At the PET-OMat-S (machine-learned potential) level, SrPbTi<sub>2</sub>O<sub>6</sub> (Pmm2) (remark: doubtful: it relaxed to a cell whose proportions differ from the given one's by over 8%) shows a bulk elastic modulus of 61 GPa.
At the M11 level, Au<sub>3</sub>As (Pm-3m) shows a calculated minimum direct energy gap of 5.681 eV.
At the LDA (VWN) level, Hf<sub>2</sub>ZrIn (P4/mmm) shows an electronic DOS in a window of about ±0.2 eV centered on the Fermi energy of 0.884 states/eV per atom and an avg. Fermi velocity v<sub>F</sub> of 3.435 10⁵ m/s.
According to PET-OMat-S (machine-learned potential), Mo<sub>2</sub>Co<sub>2</sub>PtNi (P4/mmm) (with the lattice vectors of Fe<sub>2</sub>Co<sub>2</sub>PtNi) (remark: without LO-TO splitting) has an ω<sub>max</sub>(Γ) of 250 1/cm.